Calculated properties

NiZnGa4 in C2/m, -0.75% biaxial strain in the (001) plane; PBEsol; longest Zn–X distance (X = first-shell neighbor) 2.671 Å; ε⊥ (normal to the (001) plane) 0.740 %
CdZn₂O₃ in Imm2, orthorhombic, +1% equibiaxial strain in (001); PBEsol; longest Zn–X distance (X = first-shell neighbor) 1.987 Å; ε⊥ (normal to the (001) plane) -1.643 %
Mg₂ZnO₃ in Immm, orthorhombic, +1.5% equibiaxial strain in (001); PBEsol; longest Zn–X distance (X = first-shell neighbor) 2.146 Å; ε⊥ (normal to the (001) plane) -0.829 %
ordered Mg₀.₅Zn₀.₅O in Pm, monoclinic, -1% equibiaxial strain in (010); PBE; longest Zn–X distance (X = first-shell neighbor) 2.022 Å; ε⊥ (normal to the (010) plane) 1.024 %
Fe₆ZnSi in P2/m, monoclinic, -1.6% uniaxial deformation along [100]; PBE; longest Zn–X distance (X = first-shell neighbor) 3.018 Å; avg. transverse strain εT 0.316 %
CdZnGa4O8 in C2/m, -1% biaxial strain in the (001) plane; PBE; longest Zn–X distance (X = first-shell neighbor) 2.185 Å; ε⊥ (normal to the (001) plane) 0.795 %
MgZnW₂O₈ in P2, monoclinic, pressurized to 8 GPa; PBE; longest Zn–X distance (X = first-shell neighbor) 2.171 Å; dilatation ΔV/V -5.058 %
ordered ZnSe₀.₂Te₀.₈ in Imm2, orthorhombic, +2.25% equibiaxial strain in (001); r2SCAN; longest Zn–X distance (X = first-shell neighbor) 2.677 Å; ε⊥ (normal to the (001) plane) -2.602 %